* Cu$_{3}$Al$_{4}$ [R3m]: PBEsol density of states within about 0.2 eV of the Fermi level 0.343 states/eV per atom, shear modulus (Hill average) 42.51 GPa, Young's modulus (Hill average) 113.0 GPa, elastic constant C11 159.7 GPa, elastic constant C12 86.99 GPa, elastic constant C13 79.79 GPa
* IrPd$_{2}$Te$_{6}$ [P$\bar{3}$1m]: LDA density of states within about 0.2 eV of the Fermi level 0.436 states/eV per atom
* Ni$_{3}$Cu [C2/m], (010) slab, 7.4 Å thin film: HSE06 (remark: doubtful: the run may have ended in a false, metastable or unconverged electronic or spin state) density of states within about 0.2 eV of the Fermi level 0.208 states/eV per atom, spin polarisation near the Fermi level 25.66 %, largest spin moment on one atom 1.195 μB
* AlCu, (010)-oriented film, approximately 8 Å thick, indexed in the ordered unit cell, with Sn on the outermost Al sites: r2SCAN density of states within about 0.2 eV of the Fermi level 0.274 states/eV per atom
* Ru$_{2}$CoCu [P$\bar{6}$m2], (11$\bar{2}$0) slab, 3.9 Å thin film: PBEsol density of states within about 0.2 eV of the Fermi level 1.114 states/eV per atom, spin polarisation near the Fermi level -14.29 %, largest spin moment on one atom 1.727 μB
* rutile IrO$_{2}$, (101) slab, 7.7 Å thin film: LDA density of states within about 0.2 eV of the Fermi level 0.607 states/eV per atom
* Zr$_{2}$CoSi$_{2}$ [C2/m], (001) slab, 8.2 Å thin film: WC density of states within about 0.2 eV of the Fermi level 0.888 states/eV per atom
* Ca$_{2}$PtPd [Fm$\bar{3}$m], (110) slab, 7.3 Å thin film: r2SCAN+SOC (remark: doubtful) density of states within about 0.2 eV of the Fermi level 0.292 states/eV per atom
* CaLa$_{2}$Pd [Pnma], (110) slab, 9.0 Å thin film: vdW-DF3-opt1 density of states within about 0.2 eV of the Fermi level 1.270 states/eV per atom
* Co2Cu2Al [I4/mmm], (001) surface, 21.3 Å film: BEEF-vdW density of states within about 0.2 eV of the Fermi level 1.026 states/eV per atom, spin polarisation near the Fermi level -64.34 %, largest spin moment on one atom 0.814 μB
* ZrSnSe$_{4}$ [C2/m], 2D sheet, 1L nanosheet: WC density of states within about 0.2 eV of the Fermi level 0.213 states/eV per atom
* RuPt [P-6m2], (11-20) surface, 4.1 Å film: r2SCAN density of states within about 0.2 eV of the Fermi level 1.673 states/eV per atom